Computed values

WN (space group P63mc), +2% uniaxial strain along [0001] by GGA-PBEsol → a 5.639 Å, lattice parameter c 5.854 Å, calculated density 16.30 g/cc, average distance from each atom to its closest neighbor 2.161 Å, shortest W–neighbor distance in the first coordination shell 2.156 Å, first-shell W bond distance (max.) 2.228 Å; vs measured: unstrained WN (hexagonal, P-6m2): density = 15940 kg/m³